Sc3In3AlN7 [No. 8], +1% biaxial strain in the (001) plane by MACE-MPA-0 (machine-learned potential) -> strain-induced change in total energy 2.852 meV/atom, average in-plane stress (σ_xx + σ_yy)/2 (tensile > 0) 3.848 GPa
gamma-InSe [R3m], +3% uniaxial strain along [0001] by PBE+D3(BJ) -> strain-induced change in total energy 2.177 meV/atom, uniaxial tensile stress (negative in compression) 0.743 GPa